First-principles data

Q: What does DD-PBE0 on HSE06 geometries give for Mg on Al's site next to Zr on Al's site in wurtzite AlN (P63mc) (charge +1, spin 1/2, about Cs symmetry, nucleus: Al with 4 N at 1.87 to 1.91 Å, 1.91 Å from the atom with the most spin, mean of 2 alike)?
A: The ²⁷Al quadrupolar coupling constant is 5.96 MHz and the Voronoi atomic spin population ρ is -0.004 electrons.

Task: estimate the r²SCAN on HSE06 geometries result for Hf on Al's site next to Hf on Al's site in alpha-Al2O3 (R-3c) (charge -1, spin 1/2, about Ci symmetry, nucleus: Al with 6 O at 1.84 to 2.00 Å, 2.91 Å from the atom with the most spin, mean of 2 alike).
Answer: ²⁷Al quadrupolar coupling constant 2.62 MHz and Voronoi atomic spin population ρ 0.003 electrons